DFT results

With MACE-MPA-0 (machine-learned potential), we obtain for Mg2Hf4CN (P-3m1) a volume of 17.5 Å³ per atom.
With r2SCAN meta-GGA, we obtain for Cs2RbKCl3F (Pm) (remark: doubtful) a directionally averaged hole effective mass (harmonic mean) of 3.528 m_e.
Calculations on ordered In0.25Ga0.25Al0.5Sb0.5As0.5 (Cm) (+1.2% [010] uniaxial strain) with r2SCAN meta-GGA yield a lowest zone-centre optic mode frequency (negative when imaginary) of 42.61 cm⁻¹.
With DFT (PBEsol), we obtain for CoPt2 (C2/m) a mean density of states in a window of roughly ±0.4 eV centred on EF of 1.153 states/eV per atom, an electron spin polarization in an energy window around EF of -34.19 %, a highest phonon frequency at q = 0 for the cell used in the calculation of 232.1 cm⁻¹ and a highest spin moment of any atom of 1.953 μB.